Computed values

Crystal & Space group & Case & Theory & Remark & Result \\
\hline
titanium monofluoride & - & F-site Cl (ClF) in a sheet, 1 out of 18 & DFT-r2SCAN & - & work function 4.1 eV \\
orthorhombic silver gallium sulfide & Pna21 & (010)-oriented surface, 11.9-Å-thick slab & r2SCAN+D3(BJ)-ATM & - & ionization energy 6.2 eV \\
CaMgAu2 & - & thin film exposing the (10-10) face, thickness ≈ 9 Å, indices referred to the ordered cell, Pd substituted for the outermost Au & DFT-PBEsol & - & mean distance to the nearest neighbour 2.732 Å; height between the outermost atoms 7.831 Å; distance from a replaced site to the nearest atom of the rest of the film 2.514 Å \\
trigonal LiRhSe2 & P-3m1 & - & SCAN & doubtful: the k-mesh, or the interpolation on it, may be too coarse & refractive index at 589 nm 4.026; extinction coefficient at 193 nm 1.748 \\
TiTaCN & R3m & (11-20) surface, 9.2 Å film & DFT-r2SCAN & - & surface energy 3.1 J/m² \\
D022 vanadium trialuminide & - & vanadium-site Ge (Ge_V), 1 out of 9 & DFT-r2SCAN & - & substitution energy 3.7 eV \\
monoclinic InGa2P3 & P2 & P-site Si (SiP) (next to 3 Ga and 1 In), 1 out of 12 & SOGGA & - & calculated widest gap near the Fermi level 0.745 eV; calculated gap between filled and empty levels 0.000 eV \\
tetragonal Nb3Au2 & I4/mmm & Au-site Mo (MoAu), 1 out of 10 & PET-OMat-S (machine-learned potential) & - & substitution energy 1.2 eV \\